First-principles data

Co₃RhNi₄Cu₆ [No. 6] was studied in BEEF-vdW (remark: doubtful: it includes the strain energy of another functional's geometry), where its formation enthalpy equals 0.08 eV/atom.
Within r²SCAN, antimony on the manganese site (next to 8 Mn) in Mn₃Si [No. 225] (sublattice concentration 1/24) (remark: doubtful) is found to have an electronic DOS in a window of about ±0.4 eV centered on the Fermi energy of 0.552 states/eV per atom, a spin polarisation in the vicinity of the Fermi level of 97.50 %, a total spin magnetic moment of the cell of 6 Bohr magnetons and a maximum local spin moment of 3.203 Bohr magnetons.
Within HSE06, YScO₄ [No. 8] is found to have a theoretical largest gap near EF of 5.368 eV and a theoretical HOMO-LUMO energy gap ΔEHL of 5.368 eV.
A neutral scandium monovacancy (site 2 of 2) in Mg₃Sc₆O [No. 166] (cell size N_atoms = 40) was studied in v2-sregTM, where its electronic DOS in a window of about ±0.4 eV centered on the Fermi energy equals 1.242 states/eV per atom.
In₃Al₃As₂Sb₄ [No. 8] was studied in HSE06, where its theoretical largest gap near EF equals 0.433 eV and its theoretical HOMO-LUMO energy gap ΔEHL equals 0.433 eV.
HfZr₂Ti₂N₅ [No. 71] was studied in OFR2, where its electronic DOS in a window of about ±0.2 eV centered on the Fermi energy equals 0.413 states/eV per atom.
TiGa₃O₆ [No. 146] was studied in optB88-vdW (remark: doubtful: it includes the strain energy of another functional's geometry), where its formation enthalpy equals -2.26 eV/atom.
Si4C3Sn [R3m] was studied in PBEsol, where its formation enthalpy equals 0.33 eV/atom.
A neutral Co vacancy in CoMoP2 [P63/mmc] (32-atom cell, from the pure elements) was studied in PBEsol, where its energy of formation equals 1.33 eV.
Within LDA, a CaAs₂(010) slab [No. 62] (thickness t = 9.4 Å) is found to have an ionization potential (IP) of 4.16 eV.
A neutral gold monovacancy in Ba₂AuO₂Cl [No. 166] (cell size N_atoms = 42) was studied in r2SCAN+D3(BJ), where its total spin magnetic moment of the cell equals 1 Bohr magnetons and its maximum local spin moment equals 0.070 Bohr magnetons.
a Cs₂In₂As₂O(010) slab [No. 12] (thickness t = 10.8 Å) was studied in HSE06, where its ionization potential (IP) equals 4.11 eV.